DFT results

Within r2SCAN+rVV10 on r2SCAN geometries, the recoil ejection of HfBr from the surface of non-crystalline HfO2 bearing 6.7 OH nm⁻², then with Br in place of OH at 1.7 nm⁻² (outward momentum normal to the surface imparted to the entire HfBr moiety, attached via 5 Hf–O bonds with its Hf lying 2.58 Å beneath the topmost atom, 1.19 nm² simulation cell, 0 K) (remark: not checked against measurements; a learned potential made the glass) is found to have an unrelaxed removal energy of neutral HfBr (all atoms fixed) of 20.45 eV.

Within r2SCAN+rVV10 on r2SCAN geometries, the recoil ejection of Al from the surface of clean AlN(10-10) (kicked atom Al (3 Al-N bonds to the surface, height 0.21 Å below the highest atom), launched at 25° to the outward surface normal, azimuth random among open directions, cell area 0.93 nm², 0 K) (remark: not checked against measurements) is found to have an energy to remove a neutral Al atom to infinity without relaxation of 11.90 eV.

Within r2SCAN+rVV10 on r2SCAN geometries, the recoil ejection of Ga(OH) from the surface of GaAs(110):OH,H (OH on each top Ga, H on each top As) (outward momentum normal to the surface imparted to the entire Ga(OH) moiety, attached via 3 Ga–As bonds with its Ga lying 1.94 Å beneath the topmost atom, 1.35 nm² simulation cell, 0 K) (remark: not checked against measurements) is found to have an unrelaxed removal energy of neutral Ga(OH) (all atoms fixed) of 4.53 eV.

The recoil ejection of H2O from the surface of rearranged form of amorphous SiO2 with OH, then modified (added HF: 4.1 per nm²) (kick along the outward normal to the group H2O as a whole, which has no covalent bonds to the surface and whose H is outermost, 1.45 nm² cell at 0 K) was studied in RPBE on r2SCAN geometries (remark: not checked against measurements; a learned potential made the glass), where its unrelaxed removal energy of neutral H2O (all atoms fixed) equals 0.55 eV.

Within r2SCAN, the recoil ejection of H from the surface of Si(110), with one H on each top Si atom, then modified (added HF: 1.6 per nm²) (kick along the outward normal to the H atom, which has 1 H-Si bond to the surface and lies 0.71 Å below the highest atom, 1.25 nm² cell at 0 K) (remark: this method missed its lab check on differences between elements' cohesive energies) is found to have an energy to remove a neutral H atom to infinity without relaxation of 3.89 eV.

Within r2SCAN+rVV10 on r2SCAN geometries, the recoil ejection of MoCl from the surface of initially clean Mo(110) with 1.2 Cl atoms added per nm² (kick along the outward normal to the group MoCl as a whole with ligands that it shared with its neighbours, which has 10 Mo-Mo and 2 Cl-Mo bonds to the surface and whose Mo lies 1.92 Å below the highest atom, 0.84 nm² cell at 0 K) (remark: the same calculation in r2SCAN missed its lab check on differences between elements' cohesive energies) is found to have an unrelaxed removal energy of neutral MoCl (all atoms fixed) of 8.77 eV.

Within RPBE on r2SCAN geometries, the recoil ejection of TiF from the surface of clean TiN(100) after replacing N with 3 F at 5.6 nm⁻² (collective outward-normal kick to TiF, 1 Ti-N and 3 Ti-F surface bonds, Ti 0.74 Å below the highest atom, 0.71 nm² cell, 0 K) (remark: not checked against measurements) is found to have an unrelaxed removal energy of neutral TiF (all atoms fixed) of 7.49 eV.

Within RPBE on r2SCAN geometries, the recoil ejection of NH3 from the surface of β-Si3N4(0001) surface with NH2 and NH densities of 6.0 and 6.0 nm⁻², then with 1.3 nm⁻² of HF added (kick to the intact NH3 along the outward normal, no covalent anchoring, N sitting 0.64 Å lower than the highest atom, cell area 1.50 nm², 0 K) (remark: not checked against measurements) is found to have an unrelaxed removal energy of neutral NH3 (all atoms fixed) of 0.19 eV.